Computed values

Al<sub>6</sub>P<sub>2</sub>As<sub>3</sub>Sb [Pm], S incorporated on the P sublattice (site 2 of 2), site fraction 1/8 | HSE06 | theoretical widest gap near the Fermi level 1.132 eV | theoretical gap between filled and empty levels 0.000 eV
Ir<sub>2</sub>BiO<sub>6</sub> (11-20) surface [P-31m], 5.3 Å thick film | HSE06 (remark: not the ground state; doubtful: it includes the strain energy of another functional's geometry) | surface energy 1.11 J/m2
Mg<sub>14</sub>SiSb [P-6m2], neutral N interstitial, 32-atom host supercell | r2SCAN | largest shift of a host atom 0.166 Å
Ba<sub>2</sub>MgAu<sub>6</sub>Si [R-3m], Pd incorporated on the Au sublattice, site fraction 1/18 | r²SCAN+SOC | density of states within about 0.4 eV of the Fermi level 0.396 states/eV per atom
AuCuIn, (001) film, thickness ≈ 14 Å, indices referred to the ordered cell, Sn substituted for the outermost In | HISS | theoretical band gap 0.00 eV
Sr<sub>3</sub>Sn<sub>4</sub>Sb [I4/mcm] | r2SCAN | lattice constant a 8.966 Å | lattice constant c 12.82 Å
TaMoN (101) surface [P4/nmm], 11.4 Å thick film | r2SCAN (remark: doubtful) | density of states within about 0.2 eV of the Fermi level 0.480 states/eV per atom
W<sub>4</sub>Ir<sub>3</sub>RhNi<sub>16</sub> [P-43m] | r2SCAN | density 13.99 g/cm³ | mean distance to the nearest neighbour 2.441 Å | lattice constant a 6.538 Å | mean distance from Rh to its 16 nearest neighbours 2.742 Å | mean distance from Ir to its 16 nearest neighbours 2.740 Å
ordered Mo<sub>0.5</sub>W<sub>0.5</sub>Ni<sub>4</sub> [P2/m] | HSE06 (remark: doubtful: the cell isn't fully relaxed) | volume 12.4 Å³/atom
ordered Si<sub>0.5</sub>Ge<sub>0.5</sub> [R3], As incorporated on the Ge sublattice (next to 2 Ge and 2 Si), site fraction 1/16 | PBEsol | density of states within about 0.4 eV of the Fermi level 0.241 states/eV per atom
Fe<sub>2</sub>Co<sub>3</sub>Si<sub>3</sub> [Amm2] | PET-OMat-S (machine-learned potential) | volume 10.7 Å³/atom
B1 InN, Zn incorporated on the In sublattice, site fraction 1/16 | r2SCAN | lattice constant a 4.638 Å | mean distance from the doped site to its 6 nearest neighbours 2.318 Å | change in volume per atom -1.098 %
In<sub>6</sub>N<sub>2</sub>P<sub>3</sub>As [Cm], Te incorporated on the As sublattice, site fraction 1/4 | PBEsol (remark: doubtful) | substitution energy -0.06 eV
La<sub>2</sub>FeAlO<sub>6</sub> [I4/m] | r2SCAN (remark: not the ground state) | net moment 0.50 μB/atom
IrAlF<sub>6</sub> [R-3] | PET-MAD-S 1.6 (machine-learned potential) (remark: without LO-TO splitting) | top optical phonon 639 cm-1
Co<sub>3</sub>Cu (11-20) surface [R-3m], 4.9 Å thick film | AM05 | net moment 1.26 μB/atom